Calculated properties

crystal	system	functional	remark	result
gaseous Ru(EtCp)Me(CO)	name: carbonyl(ethylcyclopentadienyl)(methyl)ruthenium	binary-encounter-Bethe (BEB) theory on G0W0 levels//ωB97X-D3(BJ)	not checked against measurements	electron-impact total ionization cross section (TICS) at 50 eV 29.7 Å²; electron-impact total ionization cross section (TICS) at 70 eV 31.3 Å²; electron-impact total ionization cross section (TICS) at 100 eV 30.4 Å²; electron-impact total ionization cross section (TICS) at 200 eV 24.2 Å²; electron-impact total ionization cross section (TICS) at 500 eV 14.3 Å²; electron-impact total ionization cross section (TICS) at 1000 eV 8.67 Å²
the aqueous conversion of [Zr(C4H3O6)(OH)2(H2O)2]⁻ (distorted pentagonal bipyramidal, singlet, ligand bound by 1 alcohol O, 1 alcohol OH and 1 carboxyl O, protonated at coordinated alcohol O) to [Zr(C4H3O6)(OH)2(H2O)]⁻ (octahedral, singlet, ligand bound by 1 alcohol O and 2 carboxyl O, protonated at alcohol O)	balanced by liquid water; ligand, in any protonation state: L-tartrate	r2SCAN-D4/SMD//B3LYP-D4 with no outer waters	not checked against measurements	Gibbs energy change under standard-state conditions at 25 °C -13.9 kJ/mol
amorphous indium gallium zinc oxide with an atomic ratio of In:Ga:Zn = 1:1:2	O atom (bonded to 1 In, 1 Ga and 1 Zn; 3.34 Å from the defect) at an O vacancy (charge 0; the missing O was bonded to 2 In, 1 Ga and 1 Zn; nearest metals Ga at 1.6 Å, In at 1.9 Å, Zn at 2.3 Å, In at 2.7 Å and Ga at 3.0 Å)	DFT-r2SCAN	not checked against measurements; a learned potential made the glass; includes a lasting rearrangement of the glass; with the core hole its sign may differ	initial-state contribution to the O 1s binding energy shift from the average over O atoms in the defect-free film -0.10 eV; change in the atom's initial-state O 1s binding energy on introducing the defect -0.04 eV
oxygen vacancy (V_O) in amorphous indium tin oxide with In:Sn = 5:1	mean over sites, Fermi level at the conduction band minimum, against ½O2	HISS	a learned potential made the glass; not checked against measurements	E^f (q = +2) 2.65 eV
tetragonal (P42/nmc) ZrO2 with La on 9.38% of the cation sites and V on 9.38% of the cation sites	stress-free, one quasi-random Zr26La3V3O64 cell	DFT-r2SCAN	the same calculation in r2SCAN+rVV10 missed its lab check; the polar phase is strongly distorted; the tetragonal cell is distorted, and is tetragonal only on average	energy relative to the polar orthorhombic Pca2_1 phase -41.0 meV per formula unit
the gas-phase protolysis Cu(hfac)(vtms) + CH3OH → Cu(CH3O)(vtms) + Hhfac	Hhfac: hexafluoroacetylacetone (enol), hfac: hexafluoroacetylacetonate, vtms: vinyltrimethylsilane, SiC5H12	PW6B95-D3(BJ)//ωB97X-D3(BJ)	the same calculation in ωB97M-V missed its lab check on transition metals' reaction enthalpies	ΔHr(T = 298 K) 139.0 kJ/mol
Si-Br bond cleavage in Si(SiH3)3-Br (cluster model of halogen-etched Si) by aqueous OH⁻	no extra explicit H2O, [etchant] = 1 M, direct route, no adduct	PBE0-D3(BJ)/SMD//B3LYP-D4	this method missed its lab check; the change with temperature is unreliable; rough, as its top isn't a saddle; with so few waters the barrier may be far off	log10 of the pseudo-first-order Eyring rate constant per bond in s⁻¹ at 80 °C and 1 mol/L etchant 8.9
In on Hf's site near the interface of amorphous HfO2 on amorphous InGaZn4O7	2.6 Å into the amorphous HfO2 from interface 1, at a site bonded to 7 O	TASK	one site in one model; a metastable level in HSE06; involves a charge at which the stack's own anions bond to each other; the same calculation in HSE06 missed its lab check	Fermi level above the amorphous InGaZn4O7 VBM at which charge states +1 and 0 have equal formation energy 0.58 eV
InAlP2 (P-4m2) with a substitutional Mg concentration of 3.4×10²⁰/cm³ (3.12% of In lattice sites)	ordered alloy phase, periodic dopants in the neutral charge state, undoped r2SCAN lattice vectors, spin-orbit effects omitted	TASK on r2SCAN geometries	not checked against measurements	EC at 0.21 of ΓZ minus E_CBM (undoped host) 0.109 eV; change upon doping in the energy offset from the CBM of the conduction valley at fractional position 0.21 on the path from Γ to Z -0.006 eV; energy of the R conduction valley above the CBM, undoped host 0.103 eV; change on doping in the energy of the conduction valley at R relative to the band edge 0.005 eV
MeOH adsorbed on bare amorphous HfO2	coverage 0.84 per nm², intact	rev-vdW-DF2//r2SCAN+rVV10	not checked against measurements; one small patch, and a learned potential made the glass; at best metastable, as a reacted form is lower in r2SCAN+rVV10	Ead (negative values indicate attraction to the surface) -1.66 eV
a-InGaO (In:Ga = 2:1)	O atom (bonded to 2 In and 1 Ga at 1.85 to 2.32 Å), quenched sample no. 4, free of defects	LAK on r2SCAN geometries	such values missed their lab check; a learned potential made the glass	¹⁷O C_Q 4.25 MHz
amorphous indium gallium zinc oxide with an atomic ratio of In:Ga:Zn = 1:2:1	In atom (neighbours O at 2.11, 2.19, 2.19, 2.26, 2.29 and 2.35 Å; nearest metal Ga at 3.12 Å; 4.2 Å from the defect) at an O vacancy with one H 3.7 Å away (charge 0; as H on metal; the missing O was bonded to 1 In and 2 Ga; the metals nearest to the vacant site are In at 1.7 Å, Ga at 1.8 Å, In at 2.7 Å, Ga at 2.8 Å and Ga at 3.2 Å)	DFT-r2SCAN	not checked against measurements; a learned potential made the glass; it may ionize in a larger cell; this method's Ga and In couplings were 30 to 70% too small in two measured radicals; the isotropic part lacks core polarization; this form is never the stable one in HSE06	A_iso(¹¹⁵In) 165 MHz; principal value of A(¹¹⁵In) with the smallest magnitude 162 MHz; ¹¹⁵In HFCC (intermediate-magnitude principal component) 162 MHz; principal value of A(¹¹⁵In) with the largest magnitude 170 MHz
neodymium-doped ZrO2 in the polar Pca2_1 phase, Nd on 6.25% of cation sites with compensating V_O on 1.56% of O sites	(001) film, equibiaxial strain 0%, one SQS realization, cell contents Zr30Nd2O63	r2SCAN+rVV10	-	mean Nd charge state from Bader partitioning, positive for electron loss 2.20 e; mean Zr charge state from Bader partitioning, positive for electron loss 2.69 e; mean O charge state from Bader partitioning, positive for electron loss -1.35 e
fluorinated MgO(111) (13.1 nm⁻² bridging F) after adsorption of 6.6 nm⁻² HF	0.92 nm^2 surface supercell	r2SCAN+rVV10	a rebuilt layer, which a real surface needn't reach	avg. Bader partial charge, added F on 2 Mg -0.89 e; ⟨d(F–Mg)⟩ for added F bonded to 2 Mg 1.905 Å
a-InZnO (In:Zn = 1:1)	O atom (bonded to 1 In and 2 Zn; 3.41 Å from the defect) at interstitial H (charge +1; as a hydroxyl; nearest metals Zn at 2.5 Å, Zn at 2.5 Å, In at 2.7 Å, In at 3.0 Å and In at 3.0 Å)	DFT-r2SCAN	not checked against measurements; a learned potential made the glass; without the cell's charged background, about 0.2 eV higher per unit of positive charge; with the core hole its sign may differ	initial-state contribution to the O 1s binding energy shift from the average over O atoms in the defect-free film -0.26 eV; change in the atom's initial-state O 1s binding energy on introducing the defect 0.09 eV
amorphous In-Zn oxide (In:Zn = 1:3)	O atom (bonded to 5 Zn; to 4 Zn without the defect; 3.18 Å from the defect) at interstitial H (charge -1; as H on metal; nearest metals Zn at 1.6 Å, In at 1.9 Å, Zn at 2.7 Å, Zn at 3.0 Å and Zn at 3.1 Å)	DFT-r2SCAN	not checked against measurements; a learned potential made the glass; usually not the lowest form at this charge; without the cell's charged background, about 0.2 eV higher per unit of positive charge; with the core hole its sign may differ	initial-state contribution to the O 1s binding energy shift from the average over O atoms in the defect-free film 0.30 eV; change in the atom's initial-state O 1s binding energy on introducing the defect 0.35 eV